First-principles data

| formula | space group | method | remark | enthalpy of formation [eV per atom] |
|---|---|---|---|---|
| Hg2Te2Se3S | Cm | r²SCAN+D4 | doubtful: it includes the strain energy of another functional's geometry | -0.11 |
| W2Nb2CN | P3m1 | HSE06 | - | -0.35 |
| CaLaIr | I4mm | MACE-MPA-0 (machine-learned potential) | - | -0.42 |
| NaC2O2 | C2/m | LDA | doubtful: it includes the strain energy of another functional's geometry | -1.12 |
| SrCu2O2 | I41/amd | PBEsol | - | -1.42 |
| Mg2AlIn3Se8 | R-3m | PET-OMAD-S (machine-learned potential) | - | -0.75 |
| TiIr | Pnma | r²SCAN+rVV10 | - | -0.86 |
| tetragonal BaNi2As2 | - | rSCAN | - | -0.75 |